DFT results

r2SCAN+rVV10 run on BeAgCl3 (P21/c) finished: per-atom electron population of the occupied Ag(4d) states = 9.9, normalized first moment of the occupied Ag 4d projected density of states about the VBM = -1.58 eV, per-atom electron population of the occupied Cl(3p) states = 5.4, normalized first moment of the occupied Cl 3p projected density of states about the VBM = -2.87 eV
r2SCAN+rVV10 run on K3Po2S (P-62m) finished: 400–700 nm absorption cross section per volume of a sphere in water in the small-particle limit = 27 μm²/μm³, 700–1350 nm absorption cross section per volume of a sphere in water in the small-particle limit = 0.86 μm²/μm³
r2SCAN+rVV10 run on PaBi2Rb2S6 (C2/m) finished: magnetic moment at the Pa site = 0.93 μB
r2SCAN meta-GGA run on CuFe2Hf3 (P4/mmm) finished: ΔE_f = -0.13 eV per atom